r2SCAN predicts that Li5AuO4 in C2/m has an elastic constant (C11) of 132 GPa, an elastic constant (C12) of 54.3 GPa, an elastic constant (C13) of 59.4 GPa, an elastic constant (C22) of 171 GPa, an elastic constant (C23) of 56.9 GPa and an elastic constant (C33) of 150 GPa.

r2SCAN+U predicts that NiV$_{2}$Te$_{2}$O$_{10}$ in P$\bar{1}$ has an elastic constant (C45) of 2.0 GPa, an elastic constant (C46) of 3.1 GPa and an elastic constant (C56) of 1.6 GPa.

r2SCAN predicts that ZrTi$_{2}$Ru intermetallic in Immm has an elastic constant (C11) of 270 GPa, an elastic constant (C12) of 90.6 GPa, an elastic constant (C13) of 82.9 GPa, an elastic constant (C22) of 247 GPa, an elastic constant (C23) of 88.0 GPa and an elastic constant (C33) of 234 GPa.

r2SCAN+rVV10 gives SrSb (strontium antimonide) in P6$_{3}$/mmc an elastic constant (C11) of 63.3 GPa, an elastic constant (C12) of 32.8 GPa, an elastic constant (C13) of 17.5 GPa, an elastic constant (C33) of 75.0 GPa and an elastic constant (C44) of 25.2 GPa.

r2SCAN predicts that Y$_{2}$Sc$_{3}$Si$_{4}$ (yttrium scandium silicide) in P2$_{1}$/c has an elastic constant (C44) of 62.5 GPa, an elastic constant (C55) of 55.5 GPa, an elastic constant (C66) of 78.0 GPa, an elastic constant (C15) of -1.9 GPa, an elastic constant (C25) of -0.5 GPa and an elastic constant (C35) of -5.4 GPa.

r2SCAN gives LaAg$_{2}$Ga intermetallic in Amm2 an elastic constant (C44) of 10.7 GPa, an elastic constant (C55) of 27.2 GPa and an elastic constant (C66) of 40.7 GPa.

r2SCAN gives PtAuF$_{6}$ (platinum gold fluoride) in P$\bar{1}$ an elastic constant (C45) of 4.0 GPa, an elastic constant (C46) of 6.1 GPa and an elastic constant (C56) of 8.3 GPa.

r2SCAN gives SrPdCuGa intermetallic in R3m an elastic constant (C11) of 132 GPa, an elastic constant (C12) of 62.1 GPa, an elastic constant (C13) of 25.1 GPa, an elastic constant (C33) of 90.1 GPa, an elastic constant (C44) of 13.6 GPa and an elastic constant (C14) of 0.5 GPa.

r2SCAN gives CaNiGe (calcium nickel germanide) in P4/nmm an elastic constant (C11) of 139 GPa, an elastic constant (C12) of 26.4 GPa, an elastic constant (C13) of 44.8 GPa, an elastic constant (C33) of 91.9 GPa, an elastic constant (C44) of 35.2 GPa and an elastic constant (C66) of 39.1 GPa.

r2SCAN gives Nb3FeB7 in Cmcm an elastic constant (C11) of 575 GPa, an elastic constant (C12) of 141 GPa, an elastic constant (C13) of 152 GPa, an elastic constant (C22) of 585 GPa, an elastic constant (C23) of 160 GPa and an elastic constant (C33) of 577 GPa.

r2SCAN gives Li2CuP2O7 in C2/c an elastic constant (C46) of 15.2 GPa.

r2SCAN+rVV10 gives RbGeTaS5 in P-1 an elastic constant (C24) of -6.7 GPa, an elastic constant (C25) of 0.6 GPa, an elastic constant (C26) of -1.9 GPa, an elastic constant (C34) of -17.7 GPa, an elastic constant (C35) of 1.4 GPa and an elastic constant (C36) of -1.5 GPa.

r2SCAN+rVV10 predicts that PdSe$_{2}$ (palladium selenide) in Cmce (remark: elastically unstable) has an elastic constant (C44) of -5.6 GPa, an elastic constant (C55) of 21.6 GPa and an elastic constant (C66) of 34.2 GPa.

r2SCAN gives Ag$_{7}$Au$_{3}$ intermetallic in C2/m an elastic constant (C44) of 44.1 GPa, an elastic constant (C55) of 21.6 GPa, an elastic constant (C66) of 40.7 GPa, an elastic constant (C15) of 11.4 GPa, an elastic constant (C25) of 2.9 GPa and an elastic constant (C35) of -11.6 GPa.

r2SCAN predicts that Ti$_{4}$Rh$_{5}$Cu intermetallic in P4/mmm (remark: elastically unstable) has an elastic constant (C11) of 221 GPa, an elastic constant (C12) of 249 GPa, an elastic constant (C13) of 145 GPa, an elastic constant (C33) of 329 GPa, an elastic constant (C44) of 67.8 GPa and an elastic constant (C66) of 89.8 GPa.

r2SCAN gives Rb$_{3}$Au$_{7}$ intermetallic in Cmmm an elastic constant (C11) of 71.0 GPa, an elastic constant (C12) of 37.2 GPa, an elastic constant (C13) of 31.1 GPa, an elastic constant (C22) of 75.6 GPa, an elastic constant (C23) of 62.8 GPa and an elastic constant (C33) of 97.3 GPa.

r2SCAN+rVV10 gives RbZnP (rubidium zinc phosphide) in P$\bar{6}$m2 an elastic constant (C11) of 116 GPa, an elastic constant (C12) of 32.8 GPa, an elastic constant (C13) of 10.5 GPa, an elastic constant (C33) of 62.8 GPa and an elastic constant (C44) of 17.9 GPa.

r2SCAN+U gives CuMnV$_{4}$O$_{12}$ (copper manganese vanadium oxide) in C2 an elastic constant (C11) of 119 GPa, an elastic constant (C12) of 49.8 GPa, an elastic constant (C13) of 43.6 GPa, an elastic constant (C22) of 89.8 GPa, an elastic constant (C23) of 39.7 GPa and an elastic constant (C33) of 109 GPa.

r2SCAN gives Ba$_{2}$Au$_{2}$In$_{3}$ intermetallic in C2/m an elastic constant (C46) of -0.3 GPa.

r2SCAN gives Pd$_{3}$AuAs$_{8}$ (palladium gold arsenide) in R$\bar{3}$ an elastic constant (C15) of 1.3 GPa.

r2SCAN predicts that K2WO3S in C2/m (remark: elastically unstable) has an elastic constant (C44) of 3.7 GPa, an elastic constant (C55) of 16.1 GPa, an elastic constant (C66) of 2.7 GPa, an elastic constant (C15) of 0.6 GPa, an elastic constant (C25) of 2.9 GPa and an elastic constant (C35) of 9.2 GPa.

r2SCAN predicts that Ca2AlSn in P21/m has an elastic constant (C46) of 1.5 GPa.

r2SCAN+rVV10 gives Ba$_{2}$ZnS$_{3}$ (barium zinc sulfide) in Pnma an elastic constant (C44) of 26.0 GPa, an elastic constant (C55) of 32.0 GPa and an elastic constant (C66) of 27.0 GPa.

r2SCAN predicts that VPdAu in I4mm has an elastic constant (C11) of 231 GPa, an elastic constant (C12) of 87.7 GPa, an elastic constant (C13) of 133 GPa, an elastic constant (C33) of 235 GPa, an elastic constant (C44) of 77.8 GPa and an elastic constant (C66) of 36.2 GPa.

r2SCAN+rVV10 predicts that C$_{8}$H$_{12}$CdN$_{8}$O$_{4}$ in P2$_{1}$/c has an elastic constant (C46) of -1.4 GPa.

r2SCAN+U gives Ca2CoPtO6 in P-1 an elastic constant (C44) of 37.0 GPa, an elastic constant (C55) of 72.3 GPa, an elastic constant (C66) of 63.9 GPa, an elastic constant (C14) of -8.4 GPa, an elastic constant (C15) of 12.6 GPa and an elastic constant (C16) of 13.1 GPa.

r2SCAN gives Mg$_{3}$RhAu intermetallic in Cmcm (remark: elastically unstable) an elastic constant (C44) of 66.1 GPa, an elastic constant (C55) of -5.1 GPa and an elastic constant (C66) of 66.5 GPa.

r2SCAN+rVV10 gives Rb$_{2}$Mn$_{3}$S$_{4}$ (rubidium manganese sulfide) in Ibam an elastic constant (C11) of 60.6 GPa, an elastic constant (C12) of 22.7 GPa, an elastic constant (C13) of 16.0 GPa, an elastic constant (C22) of 59.5 GPa, an elastic constant (C23) of 21.4 GPa and an elastic constant (C33) of 52.6 GPa.

r2SCAN gives Na$_{4}$MgGe$_{2}$Se$_{6}$ in C2 an elastic constant (C11) of 63.4 GPa, an elastic constant (C12) of 15.5 GPa, an elastic constant (C13) of 17.2 GPa, an elastic constant (C22) of 62.6 GPa, an elastic constant (C23) of 14.6 GPa and an elastic constant (C33) of 51.4 GPa.

r2SCAN gives Cu2Au4AlSn in R-3m an elastic constant (C11) of 180 GPa, an elastic constant (C12) of 112 GPa, an elastic constant (C13) of 101 GPa, an elastic constant (C33) of 110 GPa, an elastic constant (C44) of 17.6 GPa and an elastic constant (C14) of -23.4 GPa.

r2SCAN+U gives Ni$_{2}$Pt$_{3}$O$_{8}$ (nickel platinum oxide) in C2/m an elastic constant (C46) of -10.7 GPa.

r2SCAN gives YbMgAu intermetallic in Pnma an elastic constant (C44) of 35.8 GPa, an elastic constant (C55) of 22.3 GPa and an elastic constant (C66) of 36.4 GPa.